Within HSE06, Ca at the Y position next to F at the O position in cubic yttrium oxide (Ia-3) (charge +1, spin 1/2, on the Y site with 6 O at a mean 2.28 Å, about C1 symmetry, nucleus: O with 4 Y at 2.22 to 2.38 Å, 2.97 Å from the atom with the most spin) is found to have an oxygen-17 hyperfine interaction tensor eigenvalue closest to zero of 0.55 MHz, a ¹⁷O HFC principal value Aii (second largest in magnitude) of 0.75 MHz, an oxygen-17 hyperfine interaction tensor eigenvalue farthest from zero of -24.5 MHz and a core-polarization contribution to the ¹⁷O isotropic hyperfine coupling constant of 7.07 MHz. the polar Pca2₁ phase of Hf0.5Zr0.5O2 with 9.38 cat.% Sc and 9.38 cat.% V (zero external stress, single Hf13Zr13Sc3V3O64 SQS cell, lowest-lying free (unconstrained) switching path found, 32-f.u. cell) was studied in r²SCAN+rVV10 (remark: not checked against measurements), where its switching barrier Eb equals 12.9 meV per formula unit. Within r2SCAN, a bcc W bicrystal with B at its Σ3 (110) twist boundary (1 solute atom per 0.85 nm²) (remark: not checked against measurements) is found to have a ΔE_seg,FS from interstitial bulk W, minimum-energy site on either fracture surface, negative if bound of -2.55 eV. splitting of chemisorbed CH3CH2CH2 into adsorbed CH3CHCH2 and a hydrogen adatom on Al-terminated Ni2Al3(10-11) was studied in rev-vdW-DF2, where its C–H distance in the transition state, breaking bond equals 2.03 Å, its ν‡ (magnitude of the imaginary frequency, fixed slab) equals 226 cm⁻¹, its total net Bader charge of the adsorbed species in the TS geometry equals -0.84 e and its zero-point energy correction to the forward activation energy equals -0.15 eV. C substituting for P at the P core of a 30° Shockley partial in gallium phosphide (GaP) (F-43m) (Burgers vector 1/6⟨112⟩, line along ⟨110⟩, glide plane (111), core structure: glide set, with its core atoms paired along the line, one defect per 15.4 Å of line) was studied in HSE06 on r²SCAN geometries (remark: not checked against measurements), where its thermodynamically stable defect charge state at the core, midgap Fermi level equals -1 e and its equilibrium charge state q in the bulk for EF = E_VBM + Eg/2 equals -1 e. An O atom (bonded to 2 Ga and 1 Zn; 3.64 Å from the defect) at interstitial H (charge +1; as a hydroxyl; nearest metals Ga at 2.4 Å, Zn at 2.5 Å, Zn at 2.6 Å, Ga at 2.8 Å and Ga at 3.1 Å) in amorphous gallium-zinc oxide (2:1 Ga:Zn) was studied in r2SCAN (remark: not checked against measurements; a learned potential made the glass; without the cell's charged background, about 0.2 eV higher per unit of positive charge; with the core hole its sign may differ), where its O 1s XPS binding energy shift (initial-state approximation) referenced to the mean of all O sites in the defect-free film equals 0.28 eV and its O 1s binding energy shift without final-state effects, relative to the same atom in the absence of the defect equals 0.20 eV. Within r²SCAN on r²SCAN+rVV10 geometries, a C atom (bonded to 2 C and O, and to O of the surface) of intact adsorbed acetylacetone (enol) on bare amorphous Al2O3 (coverage 0.90 per nm²) (remark: one small patch, and a learned potential made the glass; at best metastable, as a reacted form is lower) is found to have a Bader effective charge of carbon in the ground state of 0.89 e, a final-state partial charge on C from Bader analysis, including the charge of the core hole of -0.16 e and an adsorbate Bader electron gain in the core-hole state (overstates charge transfer) of 0.57. Within HISS, V_C near the SiO2/4H-SiC(11-20) interface (0.7 Å into the 4H-SiC from interface 1, at a site bonded to 4 Si, Fermi level at the VBM of 4H-SiC, against graphite) (remark: one site in one model; includes a wider rearrangement of the stack; not checked against measurements) is found to have a defect formation energy in charge state +1 of 0.89 eV, a defect formation energy in charge state -1 of 6.10 eV and a defect formation energy in charge state -2 of 9.55 eV. Within r2SCAN, a Zn atom (bonded to 4 O; 3.58 Å from the defect) at interstitial H (charge +1; as a hydroxyl; nearest metals Zn at 2.4 Å, Ga at 2.5 Å, In at 2.7 Å, In at 2.7 Å and In at 3.0 Å) in amorphous In-Ga-Zn-O (In:Ga:Zn = 5:1:6) (remark: such values missed their lab check; a learned potential made the glass; includes a lasting rearrangement of the glass) is found to have a C_Q (e²qQ/h) of ⁶⁷Zn of 10.6 MHz and a quadrupole asymmetry parameter η of 0.83. Within RPBE on r²SCAN geometries, Ta at the Nb position in diniobium nitride (Nb2N) (P-31m) (rich limits from the elemental reference phases or the onset of spontaneous vacancy formation, neglecting secondary compound phases) (remark: not checked against measurements) is found to have a Ta impurity formation energy in the Nb-rich limit, referenced to bulk Ta of 0.02 eV and a Ta impurity formation energy in the N-rich limit, referenced to bulk Ta of -1.20 eV. SiF2(a) → SiF(a) + F(a) on the Pt(111) facet was studied in r²SCAN+rVV10//rev-vdW-DF2 (remark: the same calculation in rev-vdW-DF2 missed its lab check), where its reaction barrier measured from the adsorbed reactant equals 1.64 eV and its TS energy vs. gas-phase reactant equals -2.33 eV. Within HISS, N at the O position next to N at the O position in monoclinic hafnium oxide (P2_1/c) (3-fold Hf-coordinated O site (mean distance 2.08 Å) and 3-fold Hf-coordinated O site (mean distance 2.08 Å), total magnetic moment 1 μB for q = +3 and 2 μB for q = +2, metastable configuration for q = +2) (remark: it has rearranged away from the named sites) is found to have a ΔQ in the one-dimensional configuration coordinate diagram (+3/+2) of 3.03 amu^½ Å and a max. atomic displacement, +3/+2 of 0.35 Å. the reactant complex of the gas-phase oxidative addition Ir(C2H4)(acac) + CH3OH → IrH(C2H4)(CH3O)(acac) (singlet; acac: acetylacetonate) was studied in ωB97X-D3(BJ), where its O–H separation for the bond that undergoes scission in the reaction equals 0.97 Å, its MBO of the O–H bond that breaks in the reaction equals 0.94, its separation of the iridium and oxygen atoms between which the reaction forms a bond equals 2.12 Å, its Mayer bond order of the Ir–O bond formed in the reaction equals 0.36, its separation of the iridium and hydrogen atoms between which the reaction forms a bond equals 2.54 Å and its Mayer bond order of the Ir–H bond formed in the reaction equals 0.00. the first transition state for cleavage of the Mo–O bond in the MoO3 cluster model MoO2(OH)-OMoO2OH by HF2⁻ in aqueous solution (4 further explicit waters, etchant at 1 mol/L, a path on which the metal first binds the new group; at this point: Mo-F forms) was studied in B3LYP-D4/C-PCM, where its molybdenum–oxygen separation along the bond to the leaving group equals 1.848 Å, its imaginary frequency magnitude equals 82 cm⁻¹, its r(Mo–F, forming) equals 2.974 Å and its angle between the forming bond and the leaving-group bond equals 76 degrees. Sn on Si's site next to Te on Si's site in diamond cubic Si (Fd-3m) (net spin 0 μB at charge +2 and 1 μB at charge +1) was studied in HSE06, where its ΔQ in the one-dimensional configuration coordinate diagram (+2/+1) equals 0.82 amu^½ Å and its max. atomic displacement, +2/+1 equals 0.05 Å. The Cl interstitial in YAG garnet (chemical potentials referenced to the elemental phases) was studied in r²SCAN with HSE06 band edges (remark: a lower state may be missing; the guest may have taken a host atom's site; not checked against measurements), where its defect charge state q (EF at midgap) equals 0.00 e. Within r2SCAN, an O atom (neighbours Ga at 1.86 Å (which has 4 O), In at 2.09 Å (5 O), Ga at 2.12 Å (5 O), In at 2.26 Å (6 O)) in amorphous indium-gallium oxide (1:2 In:Ga) (quenched sample no. 4, free of defects) (remark: not checked against measurements; a learned potential made the glass) is found to have an O 1s XPS binding energy shift (initial-state approximation) referenced to the mean of all O sites in the defect-free film of -0.20 eV. Within HSE06 + transition-state theory with a kT/h prefactor, Si_2O≡Si dangling bond near the Si(001)/HfO2 interface (0.4 Å into the Si from interface 1, the upper (001) face of Si against HfO2, total charge 0, reaction: Si-H + HF → Si-F + H2) (remark: one path at one site in one model; not checked against measurements) is found to have a base-10 logarithm of the zero-point-corrected forward rate in s⁻¹ at 125 °C of 4.4, a base-10 logarithm of the zero-point-corrected forward rate in s⁻¹ at 400 °C of 8.1, a log10(k_reverse [s⁻¹]) at 125 °C, incl. ZPE of -9.7 and a log10(k_reverse [s⁻¹]) at 400 °C, incl. ZPE of -0.2. Within r2SCAN, an O atom (of a hydroxyl; neighbours In at 2.17 Å (which has 4 O), In at 2.19 Å (6 O); H at 0.975 Å; 0.97 Å from the defect) at interstitial H (charge -1; as a hydroxyl; nearest metals In at 2.5 Å, In at 2.6 Å, In at 2.7 Å, In at 2.9 Å and In at 3.0 Å) in In2O3 (amorphous) (remark: such values missed their lab check; a learned potential made the glass; it may ionize in a larger cell; metals trap two of the electrons, and in HSE06 such forms are almost never as stable as charge +1) is found to have a ¹⁷O quadrupole coupling C_Q (eQV_zz/h) of -5.65 MHz and a quadrupole asymmetry parameter η of 0.26. Within r2SCAN, an O atom (bonded to 1 In, 1 Ga and 2 Zn; 3.91 Å from the defect) at interstitial H (charge -1; as H on metal; nearest metals Zn at 1.8 Å, In at 2.0 Å, Zn at 2.6 Å, Ga at 2.8 Å and Ga at 2.9 Å) in amorphous In-Ga-Zn-O (In:Ga:Zn = 1:3:2) (remark: not checked against measurements; a learned potential made the glass; usually not the lowest form at this charge; without the cell's charged background, about 0.2 eV higher per unit of positive charge; with the core hole its sign may differ) is found to have an O 1s XPS binding energy shift (initial-state approximation) referenced to the mean of all O sites in the defect-free film of -0.21 eV and an O 1s binding energy shift without final-state effects, relative to the same atom in the absence of the defect of -0.27 eV. An isolated 1.19 nm thick (001) slab of dimolybdenum nitride (Mo2N) (I4_1/amd) (18-atomic-layer film, 300 K, current along whichever in-plane ⟨100⟩ axis conducts more) was studied in PBEsol + non-self-consistent spin-orbit coupling on rescaled r²SCAN geometries (remark: not checked against measurements), where its G_ball/W equals 10.4 G₀/nm, its G_ballistic/A equals 0.681 ×10¹⁵ S/m², its ballistic conductance per unit area relative to bulk equals 0.723 and its fraction of bulk conductivity at the same constant scattering time equals 0.743. Within HSE06 on r²SCAN geometries, an O atom (bonded to 1 Ga and 3 Zn at 1.83 to 2.47 Å) in amorphous gallium-zinc oxide (1:2 Ga:Zn) (quenched sample no. 4, free of defects) (remark: such values missed their lab check; a learned potential made the glass) is found to have a ¹⁷O quadrupole coupling C_Q (eQV_zz/h) of 4.61 MHz. Within harmonic transition-state theory on rev-vdW-DF2, the reaction CCCHCC* → CCHCC* + C* on Al/Cu-terminated θ-CuAl2(101) (remark: this method missed its lab check on barriers; the surface itself rearranges; the saddle has no imaginary mode on a rigid slab; the barrier may be too low, as DFT didn't follow the whole path) is found to have a 300 °C reverse rate constant per site at unit coverages, log10(k/s⁻¹) of 5.7. Within r2SCAN, a Ga atom (bonded to 5 O; 3.42 Å from the defect) at an O vacancy holding two H (charge 0; as two H on metals; the missing O was bonded to 4 Zn; nearest metals Zn at 1.8 Å, Zn at 2.1 Å, Zn at 2.4 Å, Zn at 2.8 Å and Ga at 3.4 Å) in amorphous In-Ga-Zn-O (In:Ga:Zn = 1:3:6) (remark: not checked against measurements; a learned potential made the glass; with the core hole its sign may differ) is found to have a Ga 1s XPS binding energy shift (initial-state approximation) referenced to the mean of all Ga sites in the defect-free film of -0.08 eV and a Ga 1s binding energy shift without final-state effects, relative to the same atom in the absence of the defect of 0.12 eV. A Mn atom (in HMnS; bonded to S, and to 2 O of the surface) of the adsorbed product of the step O-Mn(EtCp)* + H2S → O-Mn(SH)* + EtCpH (earlier: Mn(EtCp)2 binds at O-H and loses EtCp as EtCpH) on α-cristobalite SiO2(101) with 4.9 single silanols per nm² (coverage 0.61 per nm²) was studied in r²SCAN ΔSCF on r²SCAN+rVV10 geometries (remark: its lab check passed, but had no case like this; its calibration, in a metal, may not carry over; the product may have lower forms; less sure, as electrons probably drifted into a level that the hole pulls down; about the mean of a spin-split line; less sure for a transition metal in a compound), where its Mn 2p3/2 binding energy (referenced to the vacuum level of the adsorbate-free surface, calibrated to one measured line) equals 646.92 eV. decomposition of Si3H8* to SiH3SiH2SiH2* + H* on Ru/Si-terminated RuSi(110) in the CsCl structure type, preloaded with 12.3 F/nm² (surface cell area 0.97 nm²) was studied in optB88-vdW//rev-vdW-DF2 (remark: the same calculation in rev-vdW-DF2 missed its lab check on clean surfaces' barriers; the surface itself rearranges; the layer rearranges into a lower form than its reference; an adsorbed state may be short-lived; it may split as it lands; the layer has a lower arrangement that the search missed; counts from the reactant's rearranged layer; may include a further rebuilding of the surface), where its reaction barrier measured from the adsorbed reactant equals 0.42 eV. Within rev-vdW-DF2, HCN on the (111) surface of iridium precovered with 3.9 nitrogen atoms per nm² (surface cell area 1.03 nm²) is found to have a nearest-neighbour N_ads–Ir_surf distance of 1.95 Å, a length of the C–H bond in the adsorbed state of 1.07 Å and a length of the C–N bond in the adsorbed state of 1.16 Å. Within PBEsol on HSE06 geometries, Mn at the La position in hexagonal lanthanum oxide (charge +2, spin 1, about C3v symmetry, nucleus: Mn with 4 O at 1.68 to 1.73 Å, part of the defect and with the most spin) (remark: transition-metal guests' couplings missed their lab check; the orbital term is left out, and may be large) is found to have an isotropic ⁵⁵Mn HFC a_iso of -96.5 MHz and a ⁵⁵Mn anisotropic hyperfine coupling b (A∥ = a + 2b) of 44.4 MHz. A Zn atom (bonded to 4 O; 3.07 Å from the defect) at an O vacancy (charge +2; the missing O was bonded to 2 In and 1 Zn; nearest metals Zn at 2.3 Å, In at 2.3 Å, In at 2.5 Å, Zn at 3.0 Å and Zn at 3.1 Å) in amorphous In-Zn oxide (In:Zn = 5:1) was studied in LAK on r²SCAN geometries (remark: such values missed their lab check; a learned potential made the glass), where its C_Q (e²qQ/h) of ⁶⁷Zn equals -18.9 MHz. Within r2SCAN, an O atom (bonded to 1 In, 1 Ga and 1 Zn at 1.84 to 2.05 Å) in amorphous In-Ga-Zn-O (In:Ga:Zn = 2:1:2) (quenched sample no. 5, free of defects) (remark: such values missed their lab check; a learned potential made the glass) is found to have a ¹⁷O quadrupole coupling C_Q (eQV_zz/h) of 5.57 MHz and a quadrupole asymmetry parameter η of 0.07. Within HSE06 on r²SCAN+rVV10 geometries, a single PtSe2 sheet on a polar monolayer In2Te3 substrate of the α-In2Se3 structure type (2×2 overlayer on a (√3×√3)R30° polar substrate strained to fit, octahedral side up, substrate P↓ (away from PtSe2)) (remark: not checked against measurements) is found to have a computed bandgap of 1.19 eV. Within r²SCAN+rVV10 on rescaled r²SCAN geometries, the O interstitial in molybdenum mononitride (MoN) (Pnma) (kick-out configuration with O on the N site, in equilibrium with 1 bar H2O and 1 bar H2, provided no compound precipitates) (remark: not checked against measurements; the defect's cell may have distorted, which slightly raises its energy; the lowest interstitial has a host atom off its site, which may take a high barrier to reach; in the undisturbed crystal it would dissolve less, bind to vacancies much more strongly and perhaps move faster) is found to have a log10 of the oxygen solubility (atoms per host atom) at 100 °C of -44.2, a log10 of the oxygen solubility (atoms per host atom) at 400 °C of -25.3 and a log10 of the oxygen solubility (atoms per host atom) at 800 °C of -16.4.